Within r²SCAN+U+rVV10, CsRbFe2Cl8 [C2/m] is found to have an energy above hull of 33 meV/atom and a density of 2.62 g/cm³.
SrLaPSe [R3m, rhombohedral] was studied in r²SCAN + spin-orbit coupling, where its valence split off energy equals 0.16 eV, its valence spin splitting equals 0.00 meV, its conduction spin splitting equals 0.00 meV and its conduction spin splitting coefficient α equals 0.11 eV Å.
Sc4CoIn [Immm, orthorhombic] was studied in DFT (r2SCAN), where its states at the Fermi level equals 0.36 per eV per atom.
Li2CuCo(PO4)2 [P21/m] was studied in r²SCAN+U, where its mean Bader charge (Li) equals 0.91 e, its mean Bader charge (Cu) equals 1.31 e, its mean Bader charge (Co) equals 1.48 e, its mean Bader charge (P) equals 3.86 e and its mean Bader charge (O) equals -1.54 e.
Ca3CuAu3 [C2/m] was studied in DFT (r2SCAN), where its nearest neighbours (Cu–Au) equals 2.54 Å, its nearest neighbours (Au–Au) equals 2.85 Å, its nearest neighbours (Ca–Cu) equals 3.01 Å and its nearest neighbours (Ca–Au) equals 3.03 Å.
Ba2AgAu3In4 [P-4m2, tetragonal] was studied in DFT (r2SCAN), where its plasma frequency equals 4.25 eV, its rms Fermi velocity equals 5.60 ×10⁵ m/s, its resistivity times mean free path equals 16.3 ×10⁻¹⁶ Ω m², its lowest plasma frequency equals 3.56 eV, its highest plasma frequency equals 4.56 eV and its resistivity times mean free path along best axis equals 13.3 ×10⁻¹⁶ Ω m².
HfZrCSb [P6_3mc, hexagonal] was studied in DFT (r2SCAN), where its electrons per atom (filled shells, Hf 5d) equals 3.0, its electrons per atom (filled shells, Zr 4d) equals 3.0, its band centre from the Fermi level (filled shells, Zr 4d) equals -2.88 eV, its electrons per atom (filled shells, C 2p) equals 3.3, its band centre from the Fermi level (filled shells, C 2p) equals -3.54 eV and its electrons per atom (filled shells, Sb 5s) equals 1.6.
SrAu2Zn3 [P6/mmm, hexagonal] was studied in DFT (r2SCAN), where its colour CIELAB (L*) equals 88, its colour CIELAB (a*) equals -1, its colour CIELAB (b*) equals 7 and its colour CIELAB (C*) equals 7.